Computed values

Formula; Space group; Functional; Remark; Bulk over shear modulus; Longitudinal sound speed [km/s]; Transverse sound speed [km/s]; Mean sound speed [km/s]; Debye temperature [K]; Minimum lattice thermal conductivity [W/(m K)]
IrNi3Sc4; Pmmm, #47; DFT (r2SCAN); metallic, and in good metals electrons carry most of the heat; 2.36; 5.33; 2.77; 3.10; 367; 0.96